{"formula": "a free-standing (111) film of 5 cation layers cut from cubic (Fm-3m) ZrO2", "case": "at -1.5% biaxial strain, bare, held to its symmetry", "xc": "r²SCAN+rVV10", "remark": "not checked against measurements; keeps its phase only while its symmetry is held", "surface stress along the 7.08 Å cell edge (tensile positive) [N/m]": 5.74, "tension-positive surface stress at right angles to the cell's 7.08 Å side [N/m]": 5.73, "shear surface stress along the 7.08 Å cell edge (absolute value) [N/m]": 0.01}